DFT results

With MACE-MPA-0 (machine-learned potential), we obtain for InGa2N3 (P3m1) (+2.4% uniaxial strain along [1-100]) a V/N of 13.2 A^3/atom.

With PBE+U, we obtain for SrEuSn$_3$ (Pnna, orthorhombic) a V/N of 34.8 A^3/atom.

With Stillinger-Weber (force field), we obtain for Zn3STe2 (I-4m2) a V/N of 25.5 A^3/atom.

With DFT-PBEsol, we obtain for Sb$_3$Se$_2$S (P$\bar{3}$m1, trigonal) a V/N of 23.9 A^3/atom.

With DFT (r2SCAN), we obtain for AgCuAl$_2$ (P2/m, monoclinic) (-2.4% biaxial strain in the (001) plane) a V/N of 14.7 A^3/atom.

With DFT (LDA), we obtain for GeSi3C3Sn (P3m1) a V/N of 13.7 A^3/atom.

Calculations on Ge$_6$TeSe$_5$ (Cm, monoclinic) (+2.4% uniaxial strain along [001]) with DFT-PBEsol yield a V/N of 22.5 A^3/atom.

With EAM (force field), we obtain for PdNi$_3$ (Pmmm, orthorhombic) a V/N of 12.0 A^3/atom.